Within PBEsol on rescaled r2SCAN geometries, the substitutional-interstitial Al-O pair (Al on the Cu site) in cubic Cu (No. 225) (108-site supercell, 4.05 Å apart, sharing 1 host neighbour, O beside 6 Cu) (remark: not checked against measurements) is found to have a binding energy (positive for attraction) of 0.020 eV.